{"formula": "reaction Rh(chd)* + O* → Rh* + cyclo[CH(O)CH2CH2CHCHCH]* on Rh(111)", "case": "chd: 1,3-cyclohexadiene", "xc": "optB88-vdW//rev-vdW-DF2", "remark": "this method puts whole depositions too far uphill", "ΔE_rxn (species adsorbed separately) [eV]": 0.63}
{"formula": "gas-phase dissociative electron attachment e⁻ + SiH3CH2SiH2Me → SiH2Me + CH2SiH3⁻", "case": "parent molecule: 1,3-disilabutane", "xc": "B2GP-PLYP-D3(BJ)//ωB97X-D3(BJ)", "remark": "not checked against measurements", "thermodynamic threshold (T = 0 K) [eV]": 2.83}